## Si2Zr (110) [Cmcm], outer planes as cut: Si/Si/Si/Zr at depths of 0.0/0.4/1.1/1.6 Å, axes: 3.7 × 14.8 × 3.7 Å
optB88-vdW//rev-vdW-DF2 results
remark: not checked against measurements
E_surf (at mid-range chemical potentials): 1.70 J/m^2